{"compound": "ZnAlBO4", "space_group": "#62", "method": "PBEsol", "mean refractive index change per unit pressure [10⁻³ per GPa]": -1.08, "maximum stress-optic coefficient [per TPa]": 3.14, "maximum acousto-optic figure of merit M_2 for longitudinal waves [10⁻¹⁵ s³/kg]": 0.54, "highest value of the Brillouin figure n⁷p²/(ρv) [10⁻⁹ m² s/kg]": 6.7}
{"compound": "ZnMo3O7", "space_group": "#146", "system": "(11-20)-oriented surface", "method": "r²SCAN", "remark": "may be polar", "surface energy σ [J m⁻²]": 1.4}